Simulation summary

| Formula | Space group | Case | Method | Result |
|---|---|---|---|---|
| Ga6AlSb6As | R3m | at 2 GPa | r2SCAN meta-GGA | density of states within about 0.4 eV of the Fermi level 0.043 states/eV per atom |
| Sr3Li2Fe2O5Se2 | I4/mmm | - | r2SCAN meta-GGA | density of states within about 0.4 eV of the Fermi level 0.164 states/eV per atom; spin polarisation near the Fermi level -59.91 %; largest spin moment on one atom 3.958 μB |
| TiWS2Se2 | P-3m1 | - | optB88-vdW | density of states within about 0.4 eV of the Fermi level 0.287 states/eV per atom |
| Nb15Cr | Cmmm | - | r2SCAN meta-GGA | density of states within about 0.4 eV of the Fermi level 1.301 states/eV per atom |